DFT results

formula, system, method, remark, "calculated ε̄_p(min) − E_V of the in-gap N p level, minority spin [eV]", "calculated lower band edge of the minority-spin N p defect band within the gap, above E_V [eV]", "calculated top of the minority-spin-channel N p defect band in the gap, referenced to the VBM [eV]", occupancy of the minority-spin in-gap N p level [%], N character of the minority-spin N p level in the band gap [%]
4H-SiC (P63mc) with N on 0.781% of the Si sites (3.8×10²⁰ cm⁻³), "periodic array of neutral dopants, site beside 4 C (quasi-cubic), at the undoped r2SCAN lattice, site symmetry m, no spin-orbit coupling", TASK on r2SCAN geometries, "not checked against measurements; another form is close in energy, and other methods may prefer it", 2.21, 2.02, 2.31, 0.0, 28